First-principles data

quadruple perovskite Al4Mn3O12Y, Pb_Mn defect, 1 of 6 replaced by PBEsol (remark: not the ground state) → substitution energy 3.45 eV
CuMgPd2 (space group No. 123), neutral V_Pd defect, simulation box of 32 atoms by r2SCAN → mean radial shift ⟨Δr⟩ of the defect's first neighbours (negative if inward) -0.027 Å, largest host-atom relaxation distance 0.132 Å
NbW4S5Se5, As substituting for Se (site 1 of 5) in a sheet, 1 in 10 by HSE06 (remark: doubtful) → work function φ 5.67 eV
ordered Hg0.75Zn0.25Se (space group No. 121), (100) slab, 12.0 Å thick film by HSE06 → ionization potential 6.56 eV
ordered Ge0.4Si0.6C (space group No. 1), In_Ge defect (next to 1 C), 1 of 8 replaced by HSE06 → N(E) within ~0.4 eV of EF 0.078 states/eV per atom
ordered Ga0.625Al0.375Te0.125Se0.875 (space group No. 156) by HSE06+D3(BJ) → formation energy per atom -0.66 eV per atom
AlBa2PPt6 (space group No. 166), (11-20) slab, 6.5 Å thick film by r2SCAN → N(E) within ~0.2 eV of EF 0.578 states/eV per atom
BGaP2 (space group No. 156) by HSE06 → computed largest energy gap near the Fermi level 0.968 eV, computed HOMO-LUMO energy gap ΔEHL 0.968 eV
BaGeNi2 (space group No. 194), (10-10) slab, 10.7 Å thick film by r2SCAN → work function φ 2.94 eV
GeSi11 (space group No. 146), neutral Si_Ge defect, 48-atom simulation cell, Si-rich chemical potentials by r2SCAN → energy of formation 0.15 eV
Pd4GaAl3 (space group R3), neutral Al-on-Ga antisite, 32-atom cell, from the pure elements by r2SCAN+SOC (remark: doubtful: it includes the strain energy of another functional's geometry) → energy of formation -0.56 eV
Ni2Si4Ti3 (space group No. 12) by MACE-MPA-0 (machine-learned potential) (remark: without LO-TO splitting) → ω_max(Γ) 421 cm-1
MgO3Zn2 (space group No. 164), (10-10) slab, 10.4 Å thick film by PBEsol → surface energy 2.41 J/m²
Cu2Te (space group No. 12) by optB88-vdW → N(E) within ~0.4 eV of EF 0.230 states/eV per atom
TiFe2Co5 (space group I4/mmm), neutral Fe-on-Ti antisite, 32-atom cell by r2SCAN (remark: doubtful) → N(E) within ~0.4 eV of EF 0.653 states/eV per atom, near-EF spin polarization -31.63 %, net spin magnetic moment per cell 58.78 μ_B, largest on-site spin moment 3.114 μ_B
La2SeS3 (space group Pc) by PBEsol → formation energy per atom -1.91 eV per atom
AlTi (space group No. 166), (0001) slab, 9.1 Å thick film by r2SCAN → work function φ 4.42 eV
Mo2S8TiW (space group No. 25), Sc_Mo defect (site 2 of 2), 1 of 4 replaced by optB88-vdW → N(E) within ~0.4 eV of EF 0.291 states/eV per atom
Al4IrRh (space group No. 12) by PBEsol → formation energy per atom -0.76 eV per atom
O2Pu (space group No. 225), F_O defect, 1 of 16 replaced by r2SCAN → net spin magnetic moment per cell 33 μ_B, largest on-site spin moment 4.290 μ_B
2H-CuAlO2 (space group P63/mmc), (10-10) surface, 9.9 Å film by HSE06 → computed direct band gap 3.668 eV
Ta3Nb2N5 (space group P-6m2), neutral N vacancy (next to 3 Nb and 3 Ta), 40-atom cell, from the pure elements by PBEsol → energy of formation 4.93 eV
PtCoO2 (space group R-3m), Te substituting for Pt, 1 in 7 by MS1 → N(E) within ~0.4 eV of EF 0.292 states/eV per atom
Ag2Ca3F8 (space group No. 10), (100) slab, 6.7 Å thick film by LDA → computed direct band gap 1.979 eV